{"formula": "InGaZnO₄", "sg": "P2/m, No. 10", "case": "substitutional scandium impurity at the gallium site (Sc_Ga), Ga and Zn ordered in rows, charge 0, atom: Ga with 5 O at 1.87 to 2.18 Å, 3.3 Å from the defect", "xc": "PBEsol ΔSCF on r2SCAN geometries", "remark": "such values missed their lab check, which had only other elements", "Ga 2p XPS chemical shift relative to the defect-free host [eV]": -0.06}
{"formula": "Ir on Cu(111) in pseudomorphic registry", "xc": "PBEsol", "remark": "the same calculation in r2SCAN+rVV10 missed its lab check on wetting", "energy change per atom on transferring metal from its unstrained bulk to monolayer 1 (negative when it wets) [eV]": 0.49, "first-monolayer wetting energy per unit area relative to the bulk metal (negative = wetting) [J/m²]": 1.44, "binding energy per atom of the first monolayer relative to free atoms (positive = bound) [eV]": 7.88, "overlayer-to-subsurface energy difference per atom, E_sub − E_surf, for the first ML capped by one substrate layer [eV]": 0.08}
{"formula": "fluorine-passivated α-Al₂O₃(0001) with 15.3 fluorine atoms per nm²", "case": "reaction Al* + 3 F* + 3 SiH4(g) → Al vacancy + AlH3(g) + 3 SiH3F(g) at a top Al atom (originally bonded to 3 O and 3 F), 1.37 nm² cell", "xc": "HSE06-D3(BJ)//r2SCAN+rVV10", "remark": "r2SCAN+rVV10 missed its lab check on which materials etch", "ΔE_rxn per atom removed (overall reaction) [eV]": 6.42}
{"formula": "hydroxylated monoclinic ZrO₂ (1̄11) facet with 4.5 μ-OH groups per nm²", "case": "I atom (bonded to 2 Zr of the surface) of reacted SiH2I2 (split into SiH2 (on O and Zr), I (on Zr) and I (with no bond to the surface)), coverage 0.75 per nm²", "xc": "r2SCAN+rVV10", "remark": "other products may be lower", "shortest adsorbate–surface I–Zr distance [Å]": 3.17, "max. I-Zr bond length (adsorbate-substrate) [Å]": 3.20, "height above the topmost non-hydrogen atom of the adsorbate-free surface [Å]": 1.0}
{"formula": "reactant complex of the gas-phase reaction HN(CH3)2 + Si(OCH3)(OSiH3)3 → CH3OH + Si(OSiH3)3(N(CH3)2)", "case": "singlet; second reactant: a molecular model of a methoxy group; surface modeled: silica", "xc": "r2SCAN-D4//ωB97X-D3(BJ)", "remark": "not checked against measurements", "H(298 K) − ΣH(free reactants, 298 K) [kJ mol⁻¹]": -25.9}
{"formula": "oxygen vacancy near the interface of (0001)-oriented Al₀.₂₅Ga₀.₇₅N with Al₂O₃", "case": "1.1 Å into the amorphous Al2O3 from interface 2, the N face, (000-1), of Al0.25Ga0.75N against Al2O3, at a site bonded to 3 Al", "xc": "HSE06", "remark": "one site in one model; the defect moves or rebonds away from this site; this method missed its lab check", "a_iso (69Ga, atom with the most spin, q = -1) [MHz]": 2519.3}
{"formula": "regular In–O bond near the interface between amorphous InGaZn₄O₇ and amorphous HfO₂ on top of it", "case": "0.7 Å into the amorphous InGaZn4O7 from interface 2, total charge 0, reaction: among the atoms of In-O + H2O, a step that breaks Zn-O, O-Hf, Hf-O, Hf-O and O-H and forms In-O, Zn-O, Hf-O and O-H", "xc": "RPBE + transition-state theory with a kT/h prefactor", "remark": "one path at one site in one model; a more direct path may be much lower; not checked against measurements", "log10(k_forward [s⁻¹]), ZPE included, at 125 °C": 8.7, "log10(k_forward [s⁻¹]), ZPE included, at 400 °C": 10.7, "log10(k_rev/s⁻¹) with zero-point energy correction at 125 °C": 7.1, "log10(k_rev/s⁻¹) with zero-point energy correction at 400 °C": 9.7}
{"formula": "a single Mo adatom on graphene", "xc": "r2SCAN+rVV10", "remark": "this method missed its lab check on metal adatoms; functionals disagree on its spin", "Eb of the adatom relative to the free atom (negative = bound) [eV]": -0.296}